First-principles data

r²SCAN+U+rVV10 run on monoclinic Fe2OCl4 [P21/m, monoclinic] finished: total magnetic moment per atom = 0.00 μB/atom
r²SCAN+rVV10 run on hexagonal Rb3SeS2 [P-62m, hexagonal] finished: bulk modulus = 18 GPa